{"formula": "Al6P3As2Sb", "sg": "P3m1", "case": "using the Ga6P3As2Sb cell parameters", "xc": "hybrid DFT (HSE06)", "theoretical energy gap [eV]": 0.96}
{"formula": "Sb4Se2S", "sg": "R-3m", "case": "at 1.5 GPa", "xc": "rVV10", "theoretical energy gap [eV]": 0.00}
{"formula": "GdCo2Si2", "sg": "P4/mmm", "case": "using the GdIr2Si2 cell parameters", "xc": "mBEEF", "theoretical energy gap [eV]": 0.00}
{"formula": "PtSSe", "sg": "R-3m", "case": "sheared by +1.8% between the [1-100] and [0001] axes", "xc": "rVV10", "remark": "doubtful: the gap is so narrow that the bands may be crossed or inverted", "theoretical energy gap [eV]": 0.04}
{"formula": "Hf3TiIr4", "sg": "Imm2", "case": "(100) in-plane biaxial strain of -1.5%", "xc": "WC", "theoretical energy gap [eV]": 0.00}
{"formula": "Sb4Se3", "sg": "R-3m", "case": "at 1 GPa", "xc": "optPBE-vdW", "theoretical energy gap [eV]": 0.00}
{"formula": "In4AlN2Sb3", "sg": "R3m", "xc": "HISS", "theoretical energy gap [eV]": 0.00}
{"formula": "V2NbRu", "sg": "P4/mmm", "xc": "r2SCAN+SOC", "theoretical energy gap [eV]": 0.00}
{"formula": "Ga2Al2BAs5", "sg": "R3m", "case": "(10-10) in-plane biaxial strain of +1.5%", "xc": "r2SCAN50", "theoretical energy gap [eV]": 2.97}
{"formula": "wolframite InTaO4", "xc": "hybrid DFT (HSE06)", "theoretical energy gap [eV]": 5.34}
{"formula": "ScCl2Br", "sg": "C2/m", "xc": "DD-RSH-CAM", "theoretical energy gap [eV]": 6.60}
{"formula": "TaNbRu2", "sg": "Imma", "xc": "hybrid DFT (HSE06)", "theoretical energy gap [eV]": 0.00}
{"formula": "La3CSb", "sg": "Pm-3m", "xc": "hybrid DFT (HSE06)", "theoretical energy gap [eV]": 0.00}
{"formula": "ScZrSi2Bi2", "sg": "P4mm", "xc": "hybrid DFT (HSE06)", "theoretical energy gap [eV]": 0.00}
{"formula": "CoAsO4", "sg": "C2/m", "case": "ε_biax = +2.4% in the (100) plane, all other strains zero", "xc": "MGGAC", "theoretical energy gap [eV]": 2.41}
{"formula": "Cu2InGaS4", "sg": "I-4", "case": "+1.5% [110] uniaxial strain, lateral dimensions fixed", "xc": "hybrid DFT (HSE06)", "theoretical energy gap [eV]": 1.66}
{"formula": "Cu3Ag", "sg": "P-6m2", "xc": "WC", "theoretical energy gap [eV]": 0.00}
{"formula": "cubic PbTiO3", "sg": "Pm-3m", "xc": "hybrid DFT (HSE06)", "theoretical energy gap [eV]": 2.72}
{"formula": "Sr2Ge4Sb3As", "sg": "Cm", "xc": "DFT (r2SCAN)", "theoretical energy gap [eV]": 0.17}
{"formula": "Na3In2GaO6", "sg": "P-31m", "case": "-2% uniaxial strain along [0001]", "xc": "evGW0@r2SCAN", "theoretical energy gap [eV]": 4.38}
{"formula": "Y4HfZrN6", "sg": "C2/m", "xc": "HSEsol", "theoretical energy gap [eV]": 0.00}
{"formula": "CsGaSbH", "sg": "P3m1", "xc": "hybrid DFT (HSE06)", "theoretical energy gap [eV]": 1.25}
{"formula": "GeSi5C6", "sg": "C222", "xc": "DFT (r2SCAN)", "theoretical energy gap [eV]": 1.80}
{"formula": "AuNCO", "sg": "Cmcm", "xc": "HSE06+D3(BJ)", "theoretical energy gap [eV]": 2.14}